Simulation summary

[vdW-DF3-opt1] RuB2 [Pmmn], +0.5% biaxial strain in the (100) plane: mean density of states in a window of roughly ±0.2 eV centred on E_F = 0.211 states/eV per atom, strain-induced change in total energy = 0.822 meV/atom, average in-plane stress (tensile positive) = 3.304 GPa
[hybrid DFT (HSE06)] zincblende Si0.5Ge0.5: atomic volume = 21.3 Å³ per atom
[TPSS] HfIr2Cu [P4/mmm, #123]: E_f = -0.61 eV per atom
[DFT (r2SCAN)] Hf3Mn2Pd [P4/mmm, #123]: E_f = -0.27 eV per atom
[hybrid DFT (HSE06)] InAl3B2P6 [P3m1]: computed energy gap = 0.32 eV
[PET-MAD-S 1.6 (machine-learned potential)] PbSn4SeTe4 [I4/mmm, #139] (remark: without LO-TO splitting): highest phonon wavenumber at q = 0 (without LO–TO splitting) = 112 1/cm
[hybrid DFT (HSE06)] Hf2MnN [Cmcm, #63]: E_f = -0.90 eV per atom
[DD-RSH-CAM] CaMnSiCO6 [R3, #146]: computed energy gap = 6.80 eV
[hybrid DFT (HSE06)] La2Pt4ZnAg3 [C222, #21], +2% biaxial strain in (100), no Poisson relaxation: computed energy gap = 0.00 eV
[PET-OMAD-S (machine-learned potential)] RbLi2YCl6 [R-3]: E_f = -2.11 eV per atom
[hybrid DFT (HSE06)] MgHfN2 [I41/amd, #141] (remark: without LO-TO splitting): highest phonon wavenumber at q = 0 (without LO–TO splitting) = 580 1/cm
[DFT (PBEsol)] TiSiC2 [R3m, #160], +2% (0001) biaxial strain (remark: without LO-TO splitting): highest phonon wavenumber at q = 0 (without LO–TO splitting) = 793 1/cm